HSE06@PBE run on HfSn2S4Se2, sheet, +2.4% biaxial strain in its plane finished: calculated E_gap = 1.4 eV
GGA-PBEsol run on MnTi2SnO6 in #146 (remark: doubtful) finished: electron band mass = 2.41 m_0
GGA-PBE run on NiTeSe in #156, -1% strain applied along the [0001] axis finished: atomic volume = 21 Å^3/atom
PBE+SOC run on CuAl2 in #139 finished: electronic density of states near the Fermi level (within about 0.2 eV) = 0.383 states/eV per atom
HSE06@PBE run on ordered Ge0.25Si0.75O2 in #71, (001) in-plane biaxial strain of +0.75% finished: calculated minimum vertical band gap = 5.702 eV
DFT-LDA run on CoNiCuSn in #11 finished: electronic density of states near the Fermi level (within about 0.2 eV) = 1.023 states/eV per atom, DOS spin polarization near EF = -44.30 %, maximum atom-resolved spin moment = 1.004 Bohr magnetons
GGA-PBEsol run on tolbachite (CuCl2), shear strain of +4.5% between the [100] and [010] directions finished: net magnetic moment μ = 0.0 Bohr magnetons per atom
rigid-ion Morse (force field) run on ordered Mg0.25Zn0.75O in #38, -2.4% strain applied along the [010] axis finished: ΔE vs. the undeformed cell = 2.197 meV per atom, axial stress under uniaxial loading (tensile positive) = -2.577 GPa
GGA-PBEsol run on Li2SbPO6 in #148 finished: electron band mass = 0.63 m_0
PET-MAD-S 1.6 (machine-learned potential) run on Hg6S5Se in #156 finished: stiffness matrix element C44 = 10.94 GPa, VRH Poisson's ratio = 0.385, longitudinal wave velocity of the polycrystalline aggregate = 3.061 km/s, polycrystalline transverse sound velocity = 1.325 km/s, Debye temperature ΘD from the average sound velocity = 149.0 K
WC run on rutile MgF2 in #136, -3% strain applied along the [100] axis finished: ΔE vs. the undeformed cell = 1.185 meV per atom, axial stress under uniaxial loading (tensile positive) = -1.196 GPa
r²SCAN run on Cs2LiSbI6 in #225, (001) in-plane biaxial strain of +0.75% finished: atomic volume = 44 Å^3/atom